DFT results

At the r²SCAN level, a neutral N vacancy (site 8 of 8) in YSc5Ga2N8 (Cm) (48-atom cell) shows a computed largest eigenvalue gap in the neighborhood of the Fermi level of 0.701 eV and a computed energy gap between occupied and unoccupied states of 0.000 eV.

At the PBEsol+DMFT level, magnesium at the cobalt position in full-Heusler Co₂FeGe (1 in 16) shows a maximum long-time d-shell magnetic moment in the paramagnetic phase of 2.548 μ_B and a maximum instantaneous local moment of a d shell of 2.740 μ_B.

At the GGA-PBEsol level, the (112̄0) facet of Al₄AgCo₂ (R3m) (4.2 Å film) shows an average nearest-neighbor distance ⟨dNN⟩ of 2.445 Å, a z_max − z_min of the slab's atomic positions of 2.959 Å and a shortest interatomic contact of 2.172 Å.

At the HSE12s level, PtSnS₂Te₂ (P3m1) shows a DOS within ~0.4 eV of EF of 0.181 states/eV per atom.

According to MS-PBEl, the (100) surface of CaMgGe (Pnma) (7.4 Å film) has an ionization energy of 1.91 eV.

According to r²SCAN, an ultrathin sheet of SnTiHfS₆ (Cm) (2 layers) has a hole conductivity effective mass (directional harmonic mean) of 0.444 mₑ.

At the GGA-PBEsol level, Ni₃CoPd₂Ir₂Si₄ (Fmm2) shows a B0 of 238 GPa.

At the HSE level, a neutral tellurium-on-yttrium antisite defect (next to 3 Se and 3 Te) in ZnY₈Te₄Se₃ (R3̄m) (32-atom cell) shows a DOS within ~0.4 eV of EF of 0.273 states/eV per atom.